DFT results

compound	symmetry	method	remark	ΔE_f [eV atom⁻¹]
ordered CaZnSi0.5Ge0.5	#12	HSE	-	-0.5
C5Ge4Si3	P3m1	r²SCAN	-	0.6
LaAu5F8	#119	r2SCAN+rVV10+SOC	doubtful: it includes the strain energy of another functional's geometry	-1.6
Si2CGe	#186	DFT-LDA	-	0.4
TiTa2Pt	#40	GGA-PBEsol	-	-0.6
Ti2PtS3Se3	#156	r2SCAN+D3(BJ)	-	-1.1
Ru5Ir	P-62m	r2SCAN+SOC	-	0.0
Rb2YScSeS3	#6	HSE	-	-2.0